YZrRu2 in P4/mmm was studied in r²SCAN, where its unscreened free-carrier plasma energy ħω_p equals 5.84 eV, its lowest unscreened intraband plasma energy over electric-field directions equals 5.53 eV, its lowest plasmon energy ħω_pl equals 11.58 eV, its −ε′/ε″ (633 nm) equals 0.01, its solar-weighted absorptance of an optically thick sample equals 45 % and its daylight transmittance of a 10 nm film equals 30 %.
Within r²SCAN, RbNp(SO4)2 in P21/c is found to have a nearest-neighbour S–O distance of 1.47 Å, a nearest-neighbour Np–O distance of 2.45 Å and a nearest-neighbour Rb–O distance of 3.03 Å.
Within r²SCAN, ordered Cs0.5Rb0.5PdO2 in Amm2 is found to have a nearest-neighbour Pd–O distance of 1.96 Å, a nearest-neighbour Rb–O distance of 2.91 Å and a nearest-neighbour Cs–O distance of 2.93 Å.
BaMgAs2 in Fmm2 was studied in r2SCAN+rVV10, where its Ba 5d contribution to N(EF) in states per eV per Ba atom equals 0.050, its As 4s contribution to N(EF) in states per eV per As atom equals 0.001 and its As 4p contribution to N(EF) in states per eV per As atom equals 0.041.
LuHPo in P-6m2 was studied in r²SCAN, where its conduction-band effective mass equals 0.32 m_0.
C14H8MnN8 in C2/c was studied in r2SCAN+rVV10, where its density equals 1.62 g/cm³.
Within r²SCAN, BaGaAsO in P63mc is found to have a Vzz at the Ba nucleus of 8.55 ×10²¹ V/m², an asymmetry parameter η of the Ba EFG tensor of 0.00, a Ba quadrupolar coupling magnitude of 48.8 MHz, a highest NQR transition frequency for Ba of 24.4 MHz, a Vzz at the Ga nucleus of -5.07 ×10²¹ V/m² and an asymmetry parameter η of the Ga EFG tensor of 0.00.
Within r²SCAN, Ag6ZnGa2 in C2/m is found to have a ρλ along the worst axis of 15.0 ×10⁻¹⁶ Ω m².
Ce6Mg23Ge in Fm-3m was studied in r²SCAN, where its colour parameter L* equals 82, its CIE 1976 a* coordinate equals 1, its yellowness (b*) equals -3 and its chroma C* equals 3.
Sr4SbAsBr2 in P2/m was studied in r2SCAN+rVV10, where its conduction-band density-of-states effective mass equals 0.59 m_0, its Nc at 300 K equals 1.2e+19 cm⁻³, its energy offset of the second conduction band from the first equals 0.01 eV, its hole mass equals 1.0 m_0, its hole DOS effective mass equals 1.8 m_0 and its VB effective density of states at 300 K equals 6.3e+19 cm⁻³.
Within r2SCAN shifted to the HSE06 gap, SnO2 in I4/m is found to have a long-wavelength limit of the optical refractive index n∞ of 1.80, a high-frequency dielectric constant of 3.23, a RI at 589 nm of 1.83, a birefringence in the long-wavelength limit of 0.074, a birefringence at 589 nm of 0.074 and a constringence of 34. Experimentally, SnO2 (cassiterite (tetragonal), P42/mnm) has a size of the birefringence of 0.096. Experimentally, SnO2 (rutile, P42/mnm) has a refractive index of 2.006 and an electronic permittivity of 3.92 (low temperature).
Y8IrGa2 in C2/m was studied in r²SCAN, where its reflectance at 450 nm equals 48 %, its reflectance at 550 nm equals 52 %, its reflectance at 633 nm equals 54 % and its reflectance at 650 nm equals 55 %.
Within r2SCAN+rVV10, AgSn4Se8 in R-3m is found to have a bulk modulus B0 of 40 GPa.
CaLa2HfO6 in R3 was studied in r²SCAN, where its hole effective mass in the ab plane equals 2.4 m_0 and its effective hole mass along the crystallographic c axis equals 14 m_0.
Zr2Ga2Al in Fdd2 was studied in r²SCAN, where its Vzz at the Zr nucleus equals -2.62 ×10²¹ V/m², its asymmetry parameter η of the Zr EFG tensor equals 0.87, its Zr quadrupolar coupling magnitude equals 11.2 MHz, its highest NQR transition frequency for Zr equals 3.01 MHz, its Vzz at the Ga nucleus equals 6.94 ×10²¹ V/m² and its asymmetry parameter η of the Ga EFG tensor equals 0.58.
Within r²SCAN, PdAl4Ge in I41/amd is found to have a density of states at the Fermi level of 0.21 per eV per atom.
Within r²SCAN, CsCd13 in Fm-3c is found to have a Vzz at the Cs nucleus of 0.00 ×10²¹ V/m².
ScCoPtGa in F-43m was studied in r²SCAN, where its colour parameter L* equals 75, its CIE 1976 a* coordinate equals -3, its yellowness (b*) equals 2 and its chroma C* equals 4.
Within r²SCAN, TiRhGa2 in Cmcm is found to have a nearest-neighbour Rh–Ga distance of 2.47 Å and a nearest-neighbour Ti–Rh distance of 2.63 Å.
Li2ScNpTe4 in P2/m was studied in r2SCAN+rVV10, where its conduction-band density-of-states effective mass equals 0.53 m_0, its Nc at 300 K equals 9.7e+18 cm⁻³, its E(next same-spin CB) − E(lowest CB) equals 0.03 eV, its exchange splitting between the conduction band minima of the two spin channels equals 0.20 eV, its hole mass equals 0.48 m_0 and its hole DOS effective mass equals 0.65 m_0.
Within r²SCAN, YCuGeSe3 in Cmcm is found to have a nearest-neighbour Cu–Se distance of 2.45 Å, a nearest-neighbour Ge–Se distance of 2.83 Å and a nearest-neighbour Y–Se distance of 2.86 Å.
Within r²SCAN, LaNi2SbAs in P4/nmm is found to have an average partial charge on lanthanum by Bader partitioning of 1.56 e, an average partial charge on nickel by Bader partitioning of -0.25 e, an average partial charge on antimony by Bader partitioning of -0.49 e and an average partial charge on arsenic by Bader partitioning of -0.56 e.
Within r²SCAN, ScNi2Zn10 in Cmcm is found to have a density of states at the Fermi level of 0.40 per eV per atom.
Within r²SCAN, TiCrPd6 in P4/mmm is found to have a largest local spin moment inside an integration sphere of 3.51 Bohr magnetons.